Computed values

We ran r2SCAN on Hf6C5 (C2/m, No. 12) and found that its electronic density of states near the Fermi level (within about 0.4 eV) is 0.211 states/eV per atom.

When a substitutional scandium impurity at the titanium site (next to 5 Ge, 5 Si and 4 Ti) in TiGeSi (P2, No. 3) (25% Sc doping) is calculated with LDA, the electronic density of states near the Fermi level (within about 0.4 eV) is 0.453 states/eV per atom.